First-principles data

According to rVV10+SOC, 1T-MoTe2 (space group P-3m1) has an electronic density of states near the Fermi level (within about 0.2 eV) of 0.468 states/eV per atom.

At the HSE06 level, LaRuGe (space group P63/mmc) shows an electronic density of states near the Fermi level (within about 0.2 eV) of 0.634 states/eV per atom.

At the r²SCAN level, Sc₃SeS (space group P2/m) shows an electronic density of states near the Fermi level (within about 0.2 eV) of 0.759 states/eV per atom.

At the r²SCAN level, Sr₂IrNi₂ (space group Immm) shows an electronic density of states near the Fermi level (within about 0.2 eV) of 0.618 states/eV per atom, a direction-averaged Drude plasma frequency of 3.538 eV and an orientationally averaged ρλ figure of merit of 18.80 10⁻¹⁶ Ω m².

According to PBEsol, Ca₂AgAl₇ (space group P4mm) has an electronic density of states near the Fermi level (within about 0.2 eV) of 0.226 states/eV per atom, a Hill shear modulus of 41.78 GPa, a VRH Young's modulus of 103.6 GPa, an elastic stiffness constant C11 of 102.4 GPa, an elastic stiffness constant C12 of 49.54 GPa and an elastic stiffness constant C13 of 36.75 GPa.

At the r²SCAN level, NiAgAl₂ (space group Fm3̄m) shows an electronic density of states near the Fermi level (within about 0.2 eV) of 0.226 states/eV per atom, a mean Fermi velocity ⟨v_F⟩ of 10.93 10⁵ m/s, a direction-averaged Drude plasma frequency of 7.194 eV and an orientationally averaged ρλ figure of merit of 10.41 10⁻¹⁶ Ω m².

At the WC level, ErInCu₄ (space group F4̄3m) (on the lattice of ErAuCu4) shows an electronic density of states near the Fermi level (within about 0.2 eV) of 3.094 states/eV per atom, a spin polarisation in the vicinity of the Fermi level of -89.42 % and a largest atomic spin magnetic moment of 2.527 μB.

At the WC level, Ti₂AuZn (space group I4/mmm) shows an electronic density of states near the Fermi level (within about 0.2 eV) of 1.112 states/eV per atom and a mean Fermi velocity ⟨v_F⟩ of 3.853 10⁵ m/s.

At the HSEsol level, Sr2MgAu (space group Amm2) shows an electronic density of states near the Fermi level (within about 0.2 eV) of 0.608 states/eV per atom and a mean Fermi velocity ⟨v_F⟩ of 4.676 10⁵ m/s.

According to HSE06, ScAg₅ (space group P6̄2m) has an electronic density of states near the Fermi level (within about 0.2 eV) of 0.440 states/eV per atom.

At the LAK level, V₃MoN₄ (space group P6̄m2) shows an electronic density of states near the Fermi level (within about 0.2 eV) of 0.324 states/eV per atom.

According to revTPSS, V₂MoFe (space group Fm3̄m) has an electronic density of states near the Fermi level (within about 0.2 eV) of 0.486 states/eV per atom.

At the WC level, rutile-type ruthenium(IV) oxide (+3% biaxial strain in the (110) plane, other dimensions held) shows an electronic density of states near the Fermi level (within about 0.2 eV) of 0.627 states/eV per atom.

At the PBEsol level, Ru₂Ge (space group P6̄2m) shows an electronic density of states near the Fermi level (within about 0.2 eV) of 0.885 states/eV per atom, a Hill shear modulus of 85.81 GPa, a VRH Young's modulus of 230.9 GPa, an elastic stiffness constant C11 of 354.6 GPa, an elastic stiffness constant C12 of 242.5 GPa and an elastic stiffness constant C13 of 173.5 GPa.

At the PBEsol level, AuPbBi (space group F4̄3m) (on the lattice of AuSnBi) shows an electronic density of states near the Fermi level (within about 0.2 eV) of 0.369 states/eV per atom and a mean Fermi velocity ⟨v_F⟩ of 8.680 10⁵ m/s.

According to LDA (VWN), Zr2MoC2N (space group P-3m1) has an electronic density of states near the Fermi level (within about 0.2 eV) of 0.349 states/eV per atom.

According to r²SCAN+rVV10, epsilon-nickel nitride (+2.4% biaxial strain in the (10-10) plane, other dimensions held) has an electronic density of states near the Fermi level (within about 0.2 eV) of 0.601 states/eV per atom, a ΔE vs. the undeformed cell of 16.18 meV per atom and a ⟨σ_∥⟩ (tension positive) of 10.54 GPa.

According to rVV10, Pt₃TeS₅ (space group Cm) (+1.5% uniaxial strain along [010]) has an electronic density of states near the Fermi level (within about 0.2 eV) of 0.143 states/eV per atom, a ΔE vs. the undeformed cell of 1.856 meV per atom and a σ (uniaxial, tension positive) of 1.927 GPa.

At the HSE06 level, V₄ZnInN₂ (space group P6̄m2) shows an electronic density of states near the Fermi level (within about 0.2 eV) of 0.515 states/eV per atom.

According to PBEsol, gallium antimonide (GaSb) (space group R3̄m) (+2% uniaxial strain along [0001], other dimensions held) has an electronic density of states near the Fermi level (within about 0.2 eV) of 0.060 states/eV per atom, a ΔE vs. the undeformed cell of 3.522 meV per atom and a σ (uniaxial, tension positive) of 1.920 GPa.

At the PBEsol level, Ti6CuPd (space group Pm-3) shows an electronic density of states near the Fermi level (within about 0.2 eV) of 1.297 states/eV per atom, a Hill shear modulus of 48.21 GPa, a VRH Young's modulus of 129.8 GPa, an elastic stiffness constant C11 of 229.6 GPa, an elastic stiffness constant C12 of 95.89 GPa and an elastic stiffness constant C44 of 38.66 GPa.

According to LDA, AlB₃NAs₃ (space group Pm) has an electronic density of states near the Fermi level (within about 0.2 eV) of 0.227 states/eV per atom.

At the TPSS level, Nb₅Ge (space group Cmmm) shows an electronic density of states near the Fermi level (within about 0.2 eV) of 0.834 states/eV per atom.

At the r²SCAN level, InAu₂Sb (space group Pm) (-1.5% uniaxial strain along [010]) shows an electronic density of states near the Fermi level (within about 0.2 eV) of 0.381 states/eV per atom, a mean Fermi velocity ⟨v_F⟩ of 9.428 10⁵ m/s, a ΔE vs. the undeformed cell of 0.642 meV per atom and a σ (uniaxial, tension positive) of -0.588 GPa.